DFT results

According to PBEsol, tetragonal CsMnP (100) in #129 (film thickness 7.6 Å) has an average nearest-neighbour interatomic distance of 2.623 angstrom, a height difference between the highest and lowest nuclei in the film of 5.942 angstrom and a shortest nearest-neighbor distance of 2.186 angstrom.
At the PBE level, tetragonal Fe$_2$CoPd (110) in #123 (film thickness 3.9 Å) shows an average nearest-neighbour interatomic distance of 2.411 angstrom, a height difference between the highest and lowest nuclei in the film of 1.962 angstrom and a shortest nearest-neighbor distance of 2.331 angstrom.
At the PBE level, the (110) surface of RuCoSi2 in P4/mmm (4.1 Å film) shows an average nearest-neighbour interatomic distance of 2.386 angstrom, a height difference between the highest and lowest nuclei in the film of 2.035 angstrom and a shortest nearest-neighbor distance of 2.350 angstrom.
According to PBEsol, CsCl-type ScRu (110) (film thickness 9.0 Å) has an average nearest-neighbour interatomic distance of 2.690 angstrom, a height difference between the highest and lowest nuclei in the film of 6.643 angstrom and a shortest nearest-neighbor distance of 2.688 angstrom.
At the PBE+D3(BJ) level, a nanosheet of rhombohedral MoSTe in #160 (number of layers: 3) shows an average nearest-neighbour interatomic distance of 2.514 angstrom, a geometric thickness (center to center of the outermost atoms) of 16.07 angstrom and a mean interlayer d-spacing of 6.341 angstrom.
At the PBEsol level, orthorhombic In$_2$GaSb$_2$As (100) in #44 (film thickness 8.8 Å) shows an average nearest-neighbour interatomic distance of 2.582 angstrom, a height difference between the highest and lowest nuclei in the film of 7.356 angstrom and a shortest nearest-neighbor distance of 2.448 angstrom.
At the PBEsol level, the (11-20) surface of Cr2GaC MAX phase in P63/mmc (5.7 Å film) (remark: doubtful) shows an average nearest-neighbour interatomic distance of 2.054 angstrom, a height difference between the highest and lowest nuclei in the film of 4.485 angstrom and a shortest nearest-neighbor distance of 1.850 angstrom.
At the PBE+D3(BJ) level, a nanosheet of monoclinic Sb$_4$S$_3$Te$_3$ in #8 (number of layers: 2) shows an average nearest-neighbour interatomic distance of 2.828 angstrom, a geometric thickness (center to center of the outermost atoms) of 16.64 angstrom and a mean interlayer d-spacing of 9.649 angstrom.
According to PBEsol, orthorhombic NbMo (010) in #65 (film thickness 4.5 Å) has an average nearest-neighbour interatomic distance of 2.642 angstrom, a height difference between the highest and lowest nuclei in the film of 2.282 angstrom and a shortest nearest-neighbor distance of 2.529 angstrom.
At the LDA level, rhombohedral Mo$_2$P$_2$O (0001) in #166 (film thickness 18.6 Å) shows an average nearest-neighbour interatomic distance of 2.048 angstrom, a height difference between the highest and lowest nuclei in the film of 17.07 angstrom and a shortest nearest-neighbor distance of 1.738 angstrom.
According to PBE+D3(BJ), a nanosheet of rhombohedral CdSnS$_2$ in #160 (number of layers: 3) has an average nearest-neighbour interatomic distance of 2.549 angstrom, a geometric thickness (center to center of the outermost atoms) of 19.94 angstrom and a mean interlayer d-spacing of 7.549 angstrom.
According to PBE+D3(BJ), a sheet of TiS3 in P21/m (1 layer) has an average nearest-neighbour interatomic distance of 2.247 angstrom, a geometric thickness (center to center of the outermost atoms) of 5.673 angstrom, an a-axis lattice constant of 3.375 angstrom and a cell parameter along the b axis of 4.919 angstrom.
At the PBE level, orthorhombic LiP$_5$ (100) in #33 (film thickness 10.5 Å) shows an average nearest-neighbour interatomic distance of 2.273 angstrom, a height difference between the highest and lowest nuclei in the film of 9.177 angstrom and a shortest nearest-neighbor distance of 2.196 angstrom.
At the PBE level, monoclinic Na$_3$ScCl$_6$ (010) in #14 (film thickness 14.4 Å) shows an average nearest-neighbour interatomic distance of 2.558 angstrom, a height difference between the highest and lowest nuclei in the film of 13.48 angstrom and a shortest nearest-neighbor distance of 2.375 angstrom.
At the PBE level, trigonal Pb$_4$C$_3$Ge (11$\bar{2}$0) in #156 (film thickness 9.8 Å) shows an average nearest-neighbour interatomic distance of 2.325 angstrom, a height difference between the highest and lowest nuclei in the film of 9.574 angstrom and a shortest nearest-neighbor distance of 2.198 angstrom.
At the PBE level, a (110) thin film of Nb (thickness ≈ 12 Å, Ta substituted for the outermost Nb) shows an average nearest-neighbour interatomic distance of 2.800 angstrom, a geometric thickness (center to center of the outermost atoms) of 9.155 angstrom and a distance from a substituted site to the nearest host atom in the film of 2.784 angstrom.